Calculated properties

[r2SCAN] BaAgCuS2 (space group Cmme) (remark: without LO-TO splitting): top optical phonon = 379 cm⁻¹
[r2SCAN] Mn1 Mo1 N2 (space group Pbcm) (remark: without LO-TO splitting): top optical phonon = 679 cm⁻¹
[r2SCAN] N2 Nb1 O2 Ta1 (space group C2/m) (remark: without LO-TO splitting): top optical phonon = 953 cm⁻¹
[r2SCAN] B3 Ca4 Dy1 O10 (space group Cm) (remark: without LO-TO splitting): top optical phonon = 1356 cm⁻¹
[r2SCAN] Cu1 F4 Na2 (space group P21/c) (remark: without LO-TO splitting): top optical phonon = 515 cm⁻¹
[r²SCAN+rVV10] CuGaBrCl3 (space group P1) (remark: without LO-TO splitting): top optical phonon = 354 cm⁻¹
[r²SCAN+rVV10] Sb1 Sc3 Te2 (space group Immm) (remark: without LO-TO splitting): top optical phonon = 225 cm⁻¹
[r2SCAN] Hf1 Mg2 O4 (space group C2/m) (remark: without LO-TO splitting): top optical phonon = 735 cm⁻¹
[r2SCAN] Cu1 F1 O3 Ta1 (space group P-1) (remark: without LO-TO splitting): top optical phonon = 956 cm⁻¹
[r2SCAN] Ca1 Cu1 Sc1 Se3 (space group Cmcm) (remark: has imaginary modes; without LO-TO splitting): top optical phonon = 265 cm⁻¹
[r2SCAN] monoclinic KGdW2O8 (remark: without LO-TO splitting): top optical phonon = 924 cm⁻¹
[r2SCAN] Hf1 O5 Te1 (space group C2/c) (remark: without LO-TO splitting): top optical phonon = 894 cm⁻¹